First-principles data

r2SCAN gives BaBrO₂(ClO₂) [Cm] a net magnetization of 0.0 μ_B/atom.